r2SCAN predicts that calcium ferrite-type CaAl2O4 (space group Pnma) has an average Ca Bader charge of 1.54 e, an average Al Bader charge of 2.58 e and an average O Bader charge of -1.67 e.

r2SCAN predicts that ZrNi2P2 (space group I4/mmm) has an average Zr Bader charge of 1.68 e, an average Ni Bader charge of -0.03 e and an average P Bader charge of -0.81 e.

r2SCAN gives Ba2Mg12Ge7 (space group P-3, no. 147) an average Ba Bader charge of 1.22 e, an average Mg Bader charge of 1.51 e and an average Ge Bader charge of -2.94 e.

r2SCAN gives Ca6MgIn5 (space group Cmmm, no. 65) an average Ca Bader charge of 1.29 e, an average Mg Bader charge of -0.09 e and an average In Bader charge of -1.53 e.

r²SCAN+rVV10 predicts that CdBeTe2 (space group Pmn21) has an average Cd Bader charge of 0.58 e, an average Be Bader charge of 1.55 e and an average Te Bader charge of -1.07 e.

r2SCAN predicts that Sr2Zn4InGa3 (space group P-4m2, no. 115) has an average Sr Bader charge of 1.36 e, an average Zn Bader charge of -0.28 e, an average In Bader charge of -0.17 e and an average Ga Bader charge of -0.47 e.

r2SCAN gives Y3Zn2Ga9 (space group Immm, no. 71) an average Y Bader charge of 1.56 e, an average Zn Bader charge of -0.22 e and an average Ga Bader charge of -0.47 e.

r2SCAN gives LaYCu4 (space group Immm, no. 71) an average La Bader charge of 1.41 e, an average Y Bader charge of 1.69 e and an average Cu Bader charge of -0.77 e.

r2SCAN predicts that La2CF (space group R3m, no. 160) has an average La Bader charge of 1.45 e, an average C Bader charge of -1.99 e and an average F Bader charge of -0.91 e.

r²SCAN+U predicts that Rb2TlNp2O7 (space group P-1, no. 2) has an average Rb Bader charge of 0.86 e, an average Tl Bader charge of 0.76 e, an average Np Bader charge of 2.75 e and an average O Bader charge of -1.14 e.

r2SCAN gives Sc2ZrAl (space group I-4m2, no. 119) an average Sc Bader charge of 0.96 e, an average Zr Bader charge of -0.22 e and an average Al Bader charge of -1.70 e.

r2SCAN gives Pt3SnSb5 (space group P2/m, no. 10) an average Pt Bader charge of -0.96 e, an average Sn Bader charge of 0.70 e and an average Sb Bader charge of 0.44 e.

r²SCAN+rVV10 predicts that C11H19N4O4P (space group P-1, no. 2) has an average C Bader charge of 0.18 e, an average H Bader charge of 0.20 e, an average P Bader charge of 3.87 e, an average O Bader charge of -1.52 e and an average N Bader charge of -0.86 e.

r2SCAN predicts that LiNpHfS4 (space group Imma) has an average Li Bader charge of 0.90 e, an average Np Bader charge of 1.91 e, an average Hf Bader charge of 2.25 e and an average S Bader charge of -1.27 e.

r²SCAN+U predicts that Li2Ni3RhO8 (space group C2/m, no. 12) has an average Li Bader charge of 0.90 e, an average Ni Bader charge of 1.48 e, an average Rh Bader charge of 1.61 e and an average O Bader charge of -0.98 e.

r2SCAN predicts that BaSr3Ga (space group Pm-3m, no. 221) has an average Ba Bader charge of 0.23 e, an average Sr Bader charge of 1.05 e and an average Ga Bader charge of -3.38 e.

r²SCAN+U gives CeZr2F11 (space group Ibam, no. 72) an average Ce Bader charge of 2.44 e, an average Zr Bader charge of 2.92 e and an average F Bader charge of -0.75 e.

r2SCAN gives Sr8PtAgAu2 (space group P2/m, no. 10) an average Sr Bader charge of 1.15 e, an average Pt Bader charge of -2.54 e, an average Ag Bader charge of -2.04 e and an average Au Bader charge of -2.30 e.

r2SCAN predicts that CrPd6Zn5 (space group Cmmm, no. 65) has an average Cr Bader charge of 0.89 e, an average Pd Bader charge of -0.52 e and an average Zn Bader charge of 0.45 e.

r2SCAN gives Sc3Si2 (space group P4/mbm, no. 127) an average Sc Bader charge of 1.28 e and an average Si Bader charge of -1.92 e.

r²SCAN+U predicts that Mg4Mo2O9 (space group C2/c, no. 15) has an average Mg Bader charge of 1.76 e, an average Mo Bader charge of 2.64 e and an average O Bader charge of -1.37 e.

r2SCAN predicts that Pt2FeAl (space group P4/mmm) has an average Pt Bader charge of -1.48 e, an average Fe Bader charge of 0.75 e and an average Al Bader charge of 2.21 e.

r²SCAN+rVV10 predicts that Ca2SnS4 (space group Ama2, no. 40) has an average Ca Bader charge of 1.55 e, an average Sn Bader charge of 1.56 e and an average S Bader charge of -1.17 e.

r2SCAN predicts that Ga2Ti2O7 (space group P21/c, no. 14) has an average Ga Bader charge of 2.01 e, an average Ti Bader charge of 2.29 e and an average O Bader charge of -1.23 e.